Computed values

Task: estimate the r²SCAN ΔSCF result for substitutional Si on the Ga site (SiGa) in InGaZnO4 (IGZO) [P2/m] (Ga and Zn ordered in rows, charge +1, atom: Ga with 5 O at 1.87 to 2.09 Å, 3.3 Å from the defect) (remark: such values missed their lab check, which had only other elements).
Answer: core-level Ga 2p binding-energy shift (relative to the perfect crystal) 0.55 eV, initial-state part of the Ga 2p shift (relative to the perfect crystal) 0.53 eV and final-state (screening) part of the Ga 2p shift (relative to the perfect crystal) 0.02 eV